DFT results

## amorphous InGaZnO4 (cooled at 3 K/ps), O atom (bonded to 2 In, 1 Ga and 1 Zn; 3.83 Å from the defect) at interstitial H (charge -1; as H on metal; nearest metals Zn at 1.8 Å, In at 2.0 Å, Zn at 2.1 Å, Ga at 3.1 Å and Ga at 3.4 Å)
r2SCAN results
remark: not checked against measurements; a learned potential made the glass; usually not the lowest form at this charge; includes a lasting rearrangement of the glass; without the cell's charged background, about 0.2 eV higher per unit of positive charge; with the core hole its sign may differ
initial-state O 1s core-level binding energy shift relative to the O average in the defect-free film: 0.19 eV
initial-state oxygen 1s core-electron binding energy minus that of the same atom without the defect: -0.17 eV